Computed values

## TiW2 (space group I4/mmm, tetragonal), (001)-oriented surface, 9.5 Å film
r²SCAN+SOC results
computed VBM–CBM gap: 0.00 eV

## Fe3H4O2F8 (space group C2/m)
HISS results
remark: not the ground state
max. atomic spin moment ms: 4.348 μ_B

## RbNaMg2P2 (space group P4mm), neutral Na vacancy, 24-atom cell
r2SCAN results
remark: doubtful
total magnetic moment per cell: 0.940 μ_B

## Ta6Ru5Rh (space group C2/m), (100) surface, 18.7 Å film
HSE06 results
DOS near EF (about ±0.2 eV): 0.571 states/eV per atom

## Ta5Co (space group C2/m, monoclinic), (100)-oriented surface, 4.8 Å film
HSE06 results
remark: doubtful: the cells may be in different spin or electronic states, so their differences needn't come from the stated change
DOS near EF (about ±0.2 eV): 0.516 states/eV per atom

## ZrSnS4 (space group C2/c, monoclinic), two-dimensional crystal, 2 layers
r²SCAN+D3(BJ) results
electron effective mass: 0.50 m_e

## CaAu4Cd2 (space group I4/mmm, tetragonal), substitutional palladium impurity at the gold site, 1 in 16
r2SCAN results
DOS near EF (about ±0.4 eV): 0.282 states/eV per atom

## Pd5Ni (space group P4/mmm, tetragonal), (110)-oriented surface, 3.8 Å film
r2SCAN results
remark: doubtful
DOS near EF (about ±0.2 eV): 1.095 states/eV per atom
spin polarization around the Fermi energy: -53.26 %